NiPt2TiSi4 (space group #6) by MACE-MPA-0 (machine-learned potential) -> lowest optical phonon at the zone centre (negative if imaginary) 65.82 cm⁻¹
GaTlSSe (space group #160) by PBE -> lowest optical phonon at the zone centre (negative if imaginary) 43.16 cm⁻¹
ordered In0.5Ga0.5P0.5As0.5 (space group #25) by PET-MAD-S 1.6+D3(BJ) (machine-learned potential) -> lowest optical phonon at the zone centre (negative if imaginary) 73.78 cm⁻¹
ordered SnS0.5Se0.5, two-dimensional structure by r2SCAN (remark: doubtful: it relaxed to a cell whose proportions differ from the given one's by over 8%) -> lowest optical phonon at the zone centre (negative if imaginary) 60.94 cm⁻¹
HfGeO4 (space group #115) by PBE (remark: doubtful) -> lowest optical phonon at the zone centre (negative if imaginary) 30.63 cm⁻¹, mean electronic relative permittivity 5.879, long-wavelength refractive index (mean over directions) 2.425
RhNiCu (space group P3m1) by SevenNet-0 (machine-learned potential) -> lowest optical phonon at the zone centre (negative if imaginary) 92.47 cm⁻¹
AlTlH4 (space group #140) by PBE (remark: doubtful) -> lowest optical phonon at the zone centre (negative if imaginary) -815.5 cm⁻¹
WMoCdBaO8 (space group #82) by PET-OMAD-S (machine-learned potential) -> lowest optical phonon at the zone centre (negative if imaginary) 47.39 cm⁻¹
HfSSe (space group #156), -3.6% biaxial strain in the (0001) plane, other dimensions held by rev-vdW-DF2 -> lowest optical phonon at the zone centre (negative if imaginary) 103.8 cm⁻¹
GeSi11 (space group #25), +1% uniaxial strain along [010] by PBEsol -> lowest optical phonon at the zone centre (negative if imaginary) 90.63 cm⁻¹
ordered Sc0.5Ga0.5N (space group #156) by r2SCAN -> lowest optical phonon at the zone centre (negative if imaginary) 151.3 cm⁻¹
anatase TiO2 (space group #141), -2.25% uniaxial strain along [001], other dimensions held by PBE -> lowest optical phonon at the zone centre (negative if imaginary) 128.2 cm⁻¹, mean electronic relative permittivity 6.707, long-wavelength refractive index (mean over directions) 2.590, birefringence (extraordinary less ordinary index) -0.113 [expt.: unstrained TiO2 (anatase, I41/amd): electronic permittivity 6.25 (single crystal, from square of refractive index), refractive index 2.54 (at 550 nm, mean over crystal directions), size of the birefringence 0.0732 (at 589 nm, 298 K)]
fluoroperovskite CaCsF3, +1.12% shear strain between [110] and [001] by PBEsol -> lowest optical phonon at the zone centre (negative if imaginary) 83.08 cm⁻¹, mean electronic relative permittivity 2.399, long-wavelength refractive index (mean over directions) 1.549
Pb3TiO6 (space group #123) by SevenNet-l3i5 (machine-learned potential) -> lowest optical phonon at the zone centre (negative if imaginary) -257.6 cm⁻¹
rutile-type RuO2, +1% uniaxial strain along [001] by r2SCAN -> lowest optical phonon at the zone centre (negative if imaginary) 187.1 cm⁻¹
TiMoCoAl5 (space group P4/mmm) by SevenNet-l3i5 (machine-learned potential) -> lowest optical phonon at the zone centre (negative if imaginary) -42.80 cm⁻¹